Simulation summary

r²SCAN+rVV10 gives a T-phase (P4mm) BaTiO$_{3}$ (001) layer between two grounded Pt (001) contacts (17 cation planes, BaO-terminated, fcc Pt strained to the film, abrupt single-domain model, La in place of all the outermost cations at the top interface, polarized away from the top interface) (remark: not checked against measurements) a zero-field polarization P$_{z}$ of the local structure in the middle of the film of 36.1 μC/cm², an electric displacement field at the center of the film of 36.5 μC/cm², an out-of-plane strain at the film center relative to bulk with the same in-plane lattice parameters of 0.1 % and a mean cation–anion relative polar displacement along the plane normal in the bulk of 0.14 angstrom.

PBEsol gives the band of the antisymmetric C-H stretch of CH2 bonded to two C (one mode per cell) at the reacting site after the step O-H* + Ru(EtCp)(dmpd) → O-Ru(EtCp)* + Hdmpd (dmpd = 2,4-dimethylpentadienyl) on hydroxylated monoclinic HfO$_{2}$($\bar{1}$11) slab carrying 2.3 bridging and 2.3 terminal OH groups per square nanometer (A$_{cell}$ = 1.3 nm²) (remark: not checked against measurements; the product may have lower forms) an integrated IR absorption intensity per cell, polarised along the surface normal of 0.2 km/mol.

LAK on r²SCAN geometries predicts that an O atom (bonded to 3 Ga; 3.30 Å from the defect) at interstitial H (charge +1; as a hydroxyl; nearest metals Ga at 2.5 Å, Ga at 2.6 Å, Ga at 3.1 Å, Ga at 3.4 Å and Ga at 3.5 Å) in amorphous gallium zinc oxide with an atomic Ga:Zn ratio of 5:1 (remark: such values missed their lab check; a learned potential made the glass) has a ¹⁷O quadrupolar coupling constant C_Q of 5.19 MHz.

r²SCAN on HSE06 geometries predicts that B on Al's site next to Zr on Al's site in wurtzite AlN [P63mc] (charge -1, spin 1, about Cs symmetry, nucleus: N with 3 Al at 1.83 to 1.85 Å and 1 Zr at 2.40 Å, 2.4 Å from the atom with the most spin) (remark: sensitive to the k-mesh; in a test radical the isotropic part was over 25% off the all-electron value) has an isotropic ¹⁴N hfcc of 6.25 MHz and a ¹⁴N anisotropic hyperfine constant b (A∥ = a + 2b) of -0.81 MHz.

HSE06 predicts that interstitial K in ferroelectric LiNbO3 [R3c] (remark: a lower state may be missing; the guest may have taken a host atom's site; a further charge may be stable; this method missed its lab check) has a max. stable charge state q of 1 e and a lowest stable net charge of 0.00 e.

r2SCAN gives an In atom (bonded to 5 O; to 6 O without the defect; 2.57 Å from the defect) at an O vacancy (charge 0; the missing O was bonded to 3 In and 1 Ga; nearest metals In at 1.5 Å, In at 2.4 Å, Ga at 2.5 Å, In at 2.6 Å and In at 2.8 Å) in amorphous In-Ga oxide (In:Ga = 3:1) (remark: such values missed their lab check, which had only other elements; a learned potential made the glass; it may ionize in a larger cell; includes a lasting rearrangement of the glass) a nuclear quadrupole interaction constant C_Q(¹¹⁵In) of 216 MHz and a η$_{Q}$ of 0.80.

HSE06 predicts that a Ga atom (bonded to 4 O at 1.81 to 1.91 Å; 3.0 Å from the defect's centre; 2.1 Å into the amorphous In3GaZn2O8 from the interface) at an O vacancy (charge +2; 0.6 Å into the amorphous In3GaZn2O8 from the interface) in a stack of amorphous Al$_{2}$O$_{3}$ film on amorphous In$_{3}$GaZn$_{2}$O$_{8}$ (remark: one small model of the interface; includes a wider rearrangement of the stack; atoms move off their sites) has a ground-state Ga partial charge from intrinsic atomic orbitals of 1.06 e.

RPBE on r²SCAN+rVV10 geometries predicts that (0001)-oriented wurtzite-type Al$_{0.67}$Sc$_{0.33}$N between Ru(0001) electrodes at zero bias (8 cation planes thick, ordered alloy with zigzag chains of the rarer cation, hcp Ru strained to fit the film, abrupt single-domain model, with 1/3 N added for each outermost cation at its top interface) (remark: not checked against measurements) has a change in mean electron barrier of both interfaces on polarization reversal (P$_{up}$ − P$_{down}$) of -0.18 eV and an energy of the up-polarized state relative to the down-polarized state of -1.15 J/m².